Calculated properties

- rock salt BaO: DSH calculated minimum direct energy gap 4.607 eV; vs expt.: smallest direct gap = 3.98 eV (NaCl type, single crystal, 2 K, direct gap at X point)
- rhombohedral NaPt2Se3 (R-3m): PET-OMAD-S (machine-learned potential) G_VRH 14.57 GPa, VRH Young's modulus 38.24 GPa, elastic tensor component C11 83.80 GPa, elastic tensor component C12 30.16 GPa, elastic tensor component C13 22.04 GPa, elastic tensor component C33 31.29 GPa
- cubic GaSbO4 (F-43m): WC (remark: doubtful) hole conductivity effective mass (directional harmonic mean) 2.225 m_e
- tetragonal PtSi (P4/nmm): OFR2 DOS within ~0.2 eV of EF 0.138 states/eV per atom
- rhombohedral Sn3SeS5 (R3): rVV10 calculated minimum direct energy gap 0.982 eV
- MgPd5 (Cmmm): DFT (r2SCAN) formation energy -0.34 eV atom⁻¹
- hexagonal ScZrN (P-6m2): hybrid DFT (HSE06) lowest q = 0 optical phonon frequency ν_opt (minus sign if imaginary) 51.10 cm-1
- cubic CaMnCr4Se8 (F-43m), under uniaxial strain of -1% in the [111] direction: r2SCAN+rVV10 largest atomic spin magnetic moment 4.462 Bohr magnetons
- CoNiZnGa (I-4m2): DFT (PBEsol) B0 186 GPa
- tetragonal Ti3RePt2 (P4/mmm): hybrid DFT (HSE06) B0 225 GPa
- tetragonal BaMnAs (P4/nmm): r2SCAN+D3(BJ) (remark: doubtful: it relaxed to a cell whose proportions differ from the given one's by over 8%) formation energy -0.82 eV atom⁻¹
- cubic Cd7Sn (Fm-3m), using the Ag7Sn cell parameters: HSE12 lowest q = 0 optical phonon frequency ν_opt (minus sign if imaginary) 70.88 cm-1